Simulation summary

KCuF3 in Pm-3m, Fe substituting for Cu, 1 in 7 / PBEsol+DMFT / largest paramagnetic-state d-shell local moment at long times 3.838 Bohr magnetons / maximum short-time (τ = 0) d-shell moment 3.857 Bohr magnetons
hexagonal CuGaU in P63/mmc, no. 194, (10-10) surface plane, 11.9 Å thin film / DFT-PBEsol / mean nearest-neighbor separation 2.641 Å / slab thickness between the outermost nuclei 10.59 Å / minimum distance between any two atoms 2.527 Å
MgRh5Zn4 in P4/mmm / DFT-PBEsol / bulk elastic modulus 179 GPa
orthorhombic As2CsNaPt in Cmcm, no. 63, (100) surface plane, 13.6 Å thin film / HISS / EA 2.04 eV
monoclinic Ge11Sn in Pm, no. 6, neutral Ge vacancy defect (site 4 of 11), Sn-rich limit, 24-atom supercell / DFT-HSE06 (remark: doubtful: it includes the strain energy of another functional's geometry) / formation energy 1.99 eV
tetragonal CaNi4Si2 in I4/mcm, no. 140, (101) surface plane, 5.1 Å thin film / DFT-PBEsol (remark: doubtful: the cells may differ in a second way, such as a distortion that only some of them made, so their differences needn't come from the stated change) / WF 3.68 eV
monoclinic Cl2H4O2Sr in C2/c, no. 15, Se atom occupying a Cl lattice site, 1 of 8 replaced / r²SCAN+D3(BJ) / computed largest eigenvalue gap in the neighborhood of the Fermi level 3.595 eV / computed E_gap (HOMO-LUMO) 0.963 eV
trigonal Mg2P2Sr in P-3m1, no. 164, (11-20) surface plane, 12.8 Å thin film / DFT (LDA) (remark: doubtful: it includes the strain energy of another functional's geometry) / E_surf 1.00 J m-2
orthorhombic As3Ga5Se3 in Pmm2, no. 25 / DFT-r2SCAN / ΔE_f -0.56 eV/atom
monoclinic Mg5Pd6Sn in P2/m, no. 10, Au atom occupying a Pd lattice site (next to 7 Mg, 6 Pd and 1 Sn), 1 of 12 replaced / optB86b-vdW / density of states within about 0.4 eV of the Fermi energy 0.374 states/eV per atom
Mo3Ir in Pm-3n, Hf substituting for Mo, 8.33% Hf / DFT-HSE06 (remark: doubtful) / density of states within about 0.4 eV of the Fermi energy 0.843 states/eV per atom
cubic NbNi4Rh in F-43m, no. 216, Cr atom occupying a Nb lattice site, 1 of 4 replaced / DFT-r2SCAN / lattice parameter a 6.597 Å / mean dopant-site bond length (CN = 16) 2.765 Å / relative change in volume per atom -0.038 %
tetragonal ClHgTl in P4/nmm, no. 129, (100) surface plane, 6.5 Å thin film / DFT-r2SCAN / E_surf 0.21 J m-2
MgPdAu6 in Fmmm / DFT-r2SCAN (remark: doubtful: the k-mesh, or the interpolation on it, may be too coarse) / lattice parameter a 5.656 Å / lattice constant b 5.662 Å / length of lattice vector c 17.05 Å / mean nearest-neighbor separation 2.829 Å
double perovskite Ba2CdO6Te, (110) surface plane, 11.8 Å thin film / HISS+SOC / EA 3.93 eV
hexagonal CSScY in P63mc, no. 186 / MS1 / computed largest eigenvalue gap in the neighborhood of the Fermi level 0.261 eV / computed E_gap (HOMO-LUMO) 0.261 eV
L12 Pt3Sn, W atom occupying a Sn lattice site, 1 of 8 replaced / DFT (LDA) / density of states within about 0.4 eV of the Fermi energy 0.486 states/eV per atom
ScCuGe in P-62m, (10-10) surface, 22.3 Å film / r²SCAN+SOC (remark: doubtful: it includes the strain energy of another functional's geometry) / E_surf 1.79 J m-2
D022 Al3Ti, Ru atom occupying an Al lattice site (site 2 of 2), 1 of 27 replaced / DFT-r2SCAN / energy of substitution 0.32 eV
rhombohedral Au2PtSc4Zn in R-3m, no. 166 / DFT-PBEsol / lowest Γ-point phonon frequency excluding acoustic modes (imaginary reported as negative) 30.46 cm⁻¹
orthorhombic BiCuF2S in Cmcm, no. 63, (100) surface plane, 5.8 Å thin film / DFT-r2SCAN / E_surf 0.50 J m-2
pyrite-type O2Ru / r²SCAN-L / density of states within about 0.4 eV of the Fermi energy 0.547 states/eV per atom
NbO8TiW2, thin film exposing the (010) face, film thickness ~10 Å, plane indexed on the ordered lattice, Se replacing the outermost O atoms / DFT-HSE06 / density of states within about 0.2 eV of the Fermi energy 0.323 states/eV per atom
calcium titanate-type Al2MgO4, Ag atom occupying a Mg lattice site, 1 of 10 replaced / DFT-PBEsol / energy of substitution 6.66 eV